First-principles data

Ga2PN (P3m1) | r2SCAN meta-GGA (remark: doubtful: it includes the strain energy of another functional's geometry) | ΔE$_{mix}$ vs. P63mc GaN and P63mc GaP 292.1 meV per atom